DFT results

the net ALD reaction TaCl5(g) + 9/2 Si2H6(g) → TaSi2(s) + 9/2 SiH4(g) + 9/2 H2(g) + 5/2 SiCl2(g) was studied in RPBE//rev-vdW-DF2 (remark: this method missed its lab check, putting depositions too far uphill), where its electronic energy of reaction equals 1.65 eV, its Δ_rG at 200 °C, p_i = 1 bar for every gas equals -1.94 eV, its Δ_rG at 300 °C, p_i = 1 bar for every gas equals -2.60 eV and its Δ_rG at 400 °C, p_i = 1 bar for every gas equals -3.27 eV.
the reaction Al(CH3)3(g) + RuO4(g) + 9/2 H2(g) → RuAl(s) + C2H6(g) + CH4(g) + 4 H2O(g) was studied in optB88-vdW//rev-vdW-DF2 (remark: this method missed its lab check, putting depositions too far uphill), where its electronic energy of reaction equals -8.50 eV, its Δ_rG at 200 °C, p_i = 1 bar for every gas equals -7.33 eV, its Δ_rG at 300 °C, p_i = 1 bar for every gas equals -7.27 eV and its Δ_rG at 400 °C, p_i = 1 bar for every gas equals -7.19 eV.
Within r²SCAN+rVV10//rev-vdW-DF2, the reaction Pt(CH3)2(cod)(g) + 1/3 Si3H8(g) → PtSi(s) + 5 C2H2(g) + 16/3 H2(g) (cod: 1,5-cyclooctadiene) (remark: this method missed its lab check, putting depositions too far uphill) is found to have an electronic energy of reaction of 11.90 eV, a Δ_rG at 200 °C, p_i = 1 bar for every gas of 4.39 eV, a Δ_rG at 300 °C, p_i = 1 bar for every gas of 3.10 eV and a Δ_rG at 400 °C, p_i = 1 bar for every gas of 1.79 eV.
the reaction RuH2(PF3)4(g) → Ru(s) + 4 PF3(g) + H2(g) was studied in r²SCAN+rVV10//rev-vdW-DF2 (remark: this method missed its lab check, putting depositions too far uphill), where its electronic energy of reaction equals 3.19 eV, its Δ_rG at 200 °C, p_i = 1 bar for every gas equals 0.02 eV, its Δ_rG at 300 °C, p_i = 1 bar for every gas equals -0.58 eV and its Δ_rG at 400 °C, p_i = 1 bar for every gas equals -1.17 eV.
the reaction 7/2 RhSi(s) + [RhCl(PF3)2]2(g) → 7/3 Rh2P(s) + 5/6 RhP2(s) + 2 SiClF3(g) + 3/2 SiF4(g) was studied in RPBE//rev-vdW-DF2 (remark: this method missed its lab check, putting depositions too far uphill), where its electronic energy of reaction equals -10.00 eV, its Δ_rG at 200 °C, p_i = 1 bar for every gas equals -11.76 eV, its Δ_rG at 300 °C, p_i = 1 bar for every gas equals -12.09 eV and its Δ_rG at 400 °C, p_i = 1 bar for every gas equals -12.42 eV.
the reaction Mo((CH3)3CN)2Cl2(g) + 2 SiH(CH3)3(g) → Mo(s) + 2 SiCl(CH3)3(g) + 2 CH3C(CH2)CH3(g) + 2 H2(g) + N2(g) was studied in r²SCAN+rVV10//rev-vdW-DF2 (remark: this method missed its lab check, putting depositions too far uphill), where its electronic energy of reaction equals 1.02 eV, its Δ_rG at 200 °C, p_i = 1 bar for every gas equals -2.10 eV, its Δ_rG at 300 °C, p_i = 1 bar for every gas equals -2.66 eV and its Δ_rG at 400 °C, p_i = 1 bar for every gas equals -3.22 eV.
the reaction 3 Ir(acac)(CO)2(g) + 5 SiH3CH3(g) → Ir3Si5(s) + 3 CH3C(O)CHCCH2(g) + C2H4(g) + 9 CO(g) + 29/2 H2(g) (acac: acetylacetonate) was studied in RPBE//rev-vdW-DF2 (remark: this method missed its lab check, putting depositions too far uphill), where its electronic energy of reaction equals 12.60 eV, its Δ_rG at 200 °C, p_i = 1 bar for every gas equals -1.98 eV, its Δ_rG at 300 °C, p_i = 1 bar for every gas equals -4.51 eV and its Δ_rG at 400 °C, p_i = 1 bar for every gas equals -7.07 eV.
the reaction 3 MoCl4(g) + 7/2 SiH2I2(g) → Mo3Si(s) + 5/2 SiCl2(g) + 7 HCl(g) + 7 I(g) was studied in r²SCAN+rVV10//rev-vdW-DF2 (remark: this method missed its lab check, putting depositions too far uphill), where its electronic energy of reaction equals 13.73 eV, its Δ_rG at 200 °C, p_i = 1 bar for every gas equals 8.40 eV, its Δ_rG at 300 °C, p_i = 1 bar for every gas equals 7.32 eV and its Δ_rG at 400 °C, p_i = 1 bar for every gas equals 6.24 eV.
Within r²SCAN+rVV10//rev-vdW-DF2, the reaction Ir(CH2CHCH2)3(g) + 51/4 O2(g) → Ir(s) + 9 CO2(g) + 15/2 H2O(g) (remark: this method missed its lab check, putting depositions too far uphill) is found to have an electronic energy of reaction of -54.25 eV, a Δ_rG at 200 °C, p_i = 1 bar for every gas of -55.50 eV, a Δ_rG at 300 °C, p_i = 1 bar for every gas of -55.83 eV and a Δ_rG at 400 °C, p_i = 1 bar for every gas of -56.17 eV.
Within optB88-vdW//rev-vdW-DF2, the reaction [RuF5]2(g) + 11/2 SiH3N(CH3)2(g) → Ru2Si3(s) + 5/2 SiF4(g) + 11/2 CH3NCH2(g) + 11 H2(g) (remark: this method missed its lab check, putting depositions too far uphill) is found to have an electronic energy of reaction of -14.53 eV, a Δ_rG at 200 °C, p_i = 1 bar for every gas of -22.96 eV, a Δ_rG at 300 °C, p_i = 1 bar for every gas of -24.44 eV and a Δ_rG at 400 °C, p_i = 1 bar for every gas of -25.94 eV.
the reaction TiCpCl3(g) + 9/2 [AlH(CH3)2]2(g) → TiAl(s) + AlCp(g) + 6 Al(CH3)3(g) + AlCl3(g) + 9/2 H2(g) was studied in optB88-vdW//rev-vdW-DF2 (remark: this method missed its lab check, putting depositions too far uphill), where its electronic energy of reaction equals 5.08 eV, its Δ_rG at 200 °C, p_i = 1 bar for every gas equals -0.09 eV, its Δ_rG at 300 °C, p_i = 1 bar for every gas equals -1.07 eV and its Δ_rG at 400 °C, p_i = 1 bar for every gas equals -2.04 eV.
the reaction 8/3 MoSi2(s) + Mo(C6H6)2(g) → 11/3 MoC(s) + 16/3 SiC(s) + 3 CH4(g) was studied in rev-vdW-DF2 (remark: this method missed its lab check, putting depositions too far uphill), where its electronic energy of reaction equals -5.95 eV, its Δ_rG at 200 °C, p_i = 1 bar for every gas equals -7.26 eV, its Δ_rG at 300 °C, p_i = 1 bar for every gas equals -7.45 eV and its Δ_rG at 400 °C, p_i = 1 bar for every gas equals -7.65 eV.
Within RPBE//rev-vdW-DF2, the reaction 4 CoAl(s) + Co(acac)3(g) → 2 Al2O3(s) + 5 Co(s) + 39/4 C(s) + 21/4 CH4(g) (acac: acetylacetonate) (remark: this method missed its lab check, putting depositions too far uphill) is found to have an electronic energy of reaction of -15.67 eV, a Δ_rG at 200 °C, p_i = 1 bar for every gas of -17.89 eV, a Δ_rG at 300 °C, p_i = 1 bar for every gas of -18.27 eV and a Δ_rG at 400 °C, p_i = 1 bar for every gas of -18.62 eV.
the reaction Co(CH2CHCH2)(CO)3(g) + 2 Al(CH3)2Cl(g) → CoAl(s) + Al(CH3)Cl2(g) + CH3CHCH2(g) + 3/2 C2H4(g) + 3 CO(g) + H2(g) was studied in RPBE//rev-vdW-DF2 (remark: this method missed its lab check, putting depositions too far uphill), where its electronic energy of reaction equals 2.17 eV, its Δ_rG at 200 °C, p_i = 1 bar for every gas equals -0.81 eV, its Δ_rG at 300 °C, p_i = 1 bar for every gas equals -1.36 eV and its Δ_rG at 400 °C, p_i = 1 bar for every gas equals -1.90 eV.
the reaction Rh(acac)3(g) + 3/2 SiH4(g) → Rh(s) + 3/2 SiH3OC(CH3)(CHC(CH3)(O))(g) + 3/2 Hacac(g) (Hacac: acetylacetone (enol), acac: acetylacetonate) was studied in optB88-vdW//rev-vdW-DF2 (remark: this method missed its lab check, putting depositions too far uphill), where its electronic energy of reaction equals -0.80 eV, its Δ_rG at 200 °C, p_i = 1 bar for every gas equals -1.46 eV, its Δ_rG at 300 °C, p_i = 1 bar for every gas equals -1.62 eV and its Δ_rG at 400 °C, p_i = 1 bar for every gas equals -1.77 eV.
Within r²SCAN+rVV10//rev-vdW-DF2, the reaction 2 Rh(Me-amd)(CO)2(g) + 9 AlH3(N(CH3)3)(g) → Rh2Al9(s) + 2 CH3NC(CH3)NCH2(g) + 9 N(CH3)3(g) + 4 CO(g) + 29/2 H2(g) (Me-amd: N,N'-dimethylacetamidinate) (remark: this method missed its lab check, putting depositions too far uphill) is found to have an electronic energy of reaction of 0.08 eV, a Δ_rG at 200 °C, p_i = 1 bar for every gas of -11.83 eV, a Δ_rG at 300 °C, p_i = 1 bar for every gas of -14.07 eV and a Δ_rG at 400 °C, p_i = 1 bar for every gas of -16.34 eV.
Within optB88-vdW//rev-vdW-DF2, the reaction IrH(PF3)4(g) + 5/2 [AlCl3]2(g) + 13 H2(g) → IrAl(s) + 4 AlF3(g) + 15 HCl(g) + 4 PH3(g) (remark: this method missed its lab check, putting depositions too far uphill) is found to have an electronic energy of reaction of 9.64 eV, a Δ_rG at 200 °C, p_i = 1 bar for every gas of 3.78 eV, a Δ_rG at 300 °C, p_i = 1 bar for every gas of 2.58 eV and a Δ_rG at 400 °C, p_i = 1 bar for every gas of 1.42 eV.
the reaction Ni(acac)2(g) + 5 AlH(CH3)2(g) → NiAl3(s) + 2 AlH2(acac)(g) + 2/7 CH2CCHCCH(g) + 29/14 H2(g) + 60/7 CH3(g) (acac: acetylacetonate) was studied in optB88-vdW//rev-vdW-DF2 (remark: this method missed its lab check, putting depositions too far uphill), where its electronic energy of reaction equals 10.53 eV, its Δ_rG at 200 °C, p_i = 1 bar for every gas equals 5.74 eV, its Δ_rG at 300 °C, p_i = 1 bar for every gas equals 4.93 eV and its Δ_rG at 400 °C, p_i = 1 bar for every gas equals 4.13 eV.
Within rev-vdW-DF2, the reaction 3 Rh(Me-amd)(CO)2(g) + 4 SiH4(g) → Rh3Si4(s) + 9/4 HMe-amd(g) + 3/4 CH3NCCH2(g) + 3/4 HCN(g) + 6 CO(g) + 8 H2(g) (HMe-amd: N,N'-dimethylacetamidine, Me-amd: N,N'-dimethylacetamidinate) (remark: this method missed its lab check, putting depositions too far uphill) is found to have an electronic energy of reaction of -0.14 eV, a Δ_rG at 200 °C, p_i = 1 bar for every gas of -7.20 eV, a Δ_rG at 300 °C, p_i = 1 bar for every gas of -8.53 eV and a Δ_rG at 400 °C, p_i = 1 bar for every gas of -9.87 eV.
the reaction 1/2 [CoCl2]2(g) + 3/2 Si2H6(g) → CoSi2(s) + SiCl2(g) + 9/2 H2(g) was studied in rev-vdW-DF2 (remark: this method missed its lab check, putting depositions too far uphill), where its electronic energy of reaction equals -2.88 eV, its Δ_rG at 200 °C, p_i = 1 bar for every gas equals -4.69 eV, its Δ_rG at 300 °C, p_i = 1 bar for every gas equals -5.02 eV and its Δ_rG at 400 °C, p_i = 1 bar for every gas equals -5.36 eV.
Within rev-vdW-DF2, the reaction 6 Al(CH3CH(CH2)CH3)3(g) + Ru(dmbd)(CO)3(g) → RuAl6(s) + dmbd(g) + 9 CH3CH(CH3)CH3(g) + 9 CH3C(CH2)CH3(g) + 3 CO(g) (dmbd: 2,3-dimethylbutadiene) (remark: this method missed its lab check, putting depositions too far uphill) is found to have an electronic energy of reaction of 0.50 eV, a Δ_rG at 200 °C, p_i = 1 bar for every gas of -10.85 eV, a Δ_rG at 300 °C, p_i = 1 bar for every gas of -13.07 eV and a Δ_rG at 400 °C, p_i = 1 bar for every gas of -15.25 eV.
Within RPBE//rev-vdW-DF2, the reaction Cu(hfac)(vtms)(g) + 3 Al(C2H5)3(g) → CuAl2(s) + Al(C2H5)2(hfac)(g) + vtms(g) + 7 C2H4(g) + 7/2 H2(g) (hfac: hexafluoroacetylacetonate, vtms: vinyltrimethylsilane, SiC5H12) (remark: this method missed its lab check, putting depositions too far uphill) is found to have an electronic energy of reaction of 3.17 eV, a Δ_rG at 200 °C, p_i = 1 bar for every gas of -3.02 eV, a Δ_rG at 300 °C, p_i = 1 bar for every gas of -4.10 eV and a Δ_rG at 400 °C, p_i = 1 bar for every gas of -5.17 eV.
the reaction Ta((CH3)3CN)(N(CH3)2)3(g) + 6 Al(CH3CH(CH2)CH3)3(g) → Al3Ta(s) + 3 Al(CH3CH(CH2)CH3)2(N(CH3)2)(g) + (CH3)3CNH2(g) + 5 CH3CH(CH3)CH3(g) + 7 CH3C(CH2)CH3(g) was studied in r²SCAN+rVV10//rev-vdW-DF2 (remark: this method missed its lab check, putting depositions too far uphill), where its electronic energy of reaction equals -0.47 eV, its Δ_rG at 200 °C, p_i = 1 bar for every gas equals -7.21 eV, its Δ_rG at 300 °C, p_i = 1 bar for every gas equals -8.54 eV and its Δ_rG at 400 °C, p_i = 1 bar for every gas equals -9.85 eV.
Within RPBE//rev-vdW-DF2, the reaction Nb(CH3O)5(g) + 2 SiH3N(CH3)2(g) → NbSi2(s) + 2 CH3NCH2(g) + 5 CO(g) + 23/2 H2(g) (remark: this method missed its lab check, putting depositions too far uphill) is found to have an electronic energy of reaction of 10.60 eV, a Δ_rG at 200 °C, p_i = 1 bar for every gas of -1.14 eV, a Δ_rG at 300 °C, p_i = 1 bar for every gas of -3.10 eV and a Δ_rG at 400 °C, p_i = 1 bar for every gas of -5.08 eV.
Within rev-vdW-DF2, the reaction 1/2 [Cu(iPr-amd)]2(g) + 2 Al(C2H5)3(g) → CuAl(s) + Al(iPr-amd)(C2H5)2(g) + 4 C2H4(g) + 2 H2(g) (iPr-amd: N,N'-diisopropylacetamidinate) (remark: this method missed its lab check, putting depositions too far uphill) is found to have an electronic energy of reaction of 0.99 eV, a Δ_rG at 200 °C, p_i = 1 bar for every gas of -2.28 eV, a Δ_rG at 300 °C, p_i = 1 bar for every gas of -2.85 eV and a Δ_rG at 400 °C, p_i = 1 bar for every gas of -3.41 eV.
Within rev-vdW-DF2, the reaction Ti(N(CH3)2)2Cl2(g) + 11/6 [AlCl3]2(g) + 9/2 H2(g) → Al3Ti(s) + 2/3 AlCl3(g) + 2 CH3NCH2(g) + 11 HCl(g) (remark: this method missed its lab check, putting depositions too far uphill) is found to have an electronic energy of reaction of 15.88 eV, a Δ_rG at 200 °C, p_i = 1 bar for every gas of 11.15 eV, a Δ_rG at 300 °C, p_i = 1 bar for every gas of 10.24 eV and a Δ_rG at 400 °C, p_i = 1 bar for every gas of 9.35 eV.
the reaction TiCl4(g) + Si2Cl6(g) + 5 H2(g) → TiSi2(s) + 10 HCl(g) was studied in optB88-vdW//rev-vdW-DF2 (remark: this method missed its lab check, putting depositions too far uphill), where its electronic energy of reaction equals 8.28 eV, its Δ_rG at 200 °C, p_i = 1 bar for every gas equals 6.15 eV, its Δ_rG at 300 °C, p_i = 1 bar for every gas equals 5.70 eV and its Δ_rG at 400 °C, p_i = 1 bar for every gas equals 5.27 eV.
the reaction Sc(MeCp)3(g) + 3 Al(C2H5)3(g) → Al3Sc(s) + 3 cyclo[C(CH2)CHCHCHCH](g) + 9 C2H4(g) + 6 H2(g) was studied in r²SCAN+rVV10//rev-vdW-DF2 (remark: this method missed its lab check, putting depositions too far uphill), where its electronic energy of reaction equals 15.01 eV, its Δ_rG at 200 °C, p_i = 1 bar for every gas equals 4.49 eV, its Δ_rG at 300 °C, p_i = 1 bar for every gas equals 2.66 eV and its Δ_rG at 400 °C, p_i = 1 bar for every gas equals 0.85 eV.
the reaction Ni(CH2CHCH2)2(g) + Si2H6(g) → NiSi2(s) + CH3CHCH2(g) + CH2CCH2(g) + 3 H2(g) was studied in optB88-vdW//rev-vdW-DF2 (remark: this method missed its lab check, putting depositions too far uphill), where its electronic energy of reaction equals -1.07 eV, its Δ_rG at 200 °C, p_i = 1 bar for every gas equals -2.97 eV, its Δ_rG at 300 °C, p_i = 1 bar for every gas equals -3.33 eV and its Δ_rG at 400 °C, p_i = 1 bar for every gas equals -3.70 eV.
Within r²SCAN+rVV10//rev-vdW-DF2, the reaction 3/2 Co(s) + O2(g) → 1/2 Co3O4(s) (remark: not checked against measurements) is found to have an electronic energy of reaction of -5.02 eV, a Δ_rG at 200 °C, p_i = 1 bar for every gas of -4.02 eV, a Δ_rG at 300 °C, p_i = 1 bar for every gas of -3.82 eV and a Δ_rG at 400 °C, p_i = 1 bar for every gas of -3.63 eV.
Within r²SCAN+rVV10//rev-vdW-DF2, the reaction 2 Co(Me-amd)2(g) + SiH2Cl2(g) → Co2Si(s) + 2 HMe-amd(g) + 2 CH3NCNCH3(g) + C2H4(g) + 2 HCl(g) (HMe-amd: N,N'-dimethylacetamidine, Me-amd: N,N'-dimethylacetamidinate) (remark: this method missed its lab check, putting depositions too far uphill) is found to have an electronic energy of reaction of 1.65 eV, a Δ_rG at 200 °C, p_i = 1 bar for every gas of -1.13 eV, a Δ_rG at 300 °C, p_i = 1 bar for every gas of -1.67 eV and a Δ_rG at 400 °C, p_i = 1 bar for every gas of -2.21 eV.
Within r²SCAN+rVV10//rev-vdW-DF2, the reaction Rh(Me-amd)(CO)2(g) + [Al(CH3)2Cl]2(g) + 2 H2(g) → RhAl(s) + Al(Me-amd)Cl2(g) + 2 CO(g) + 4 CH4(g) (Me-amd: N,N'-dimethylacetamidinate) (remark: this method missed its lab check, putting depositions too far uphill) is found to have an electronic energy of reaction of -4.17 eV, a Δ_rG at 200 °C, p_i = 1 bar for every gas of -5.70 eV, a Δ_rG at 300 °C, p_i = 1 bar for every gas of -6.06 eV and a Δ_rG at 400 °C, p_i = 1 bar for every gas of -6.40 eV.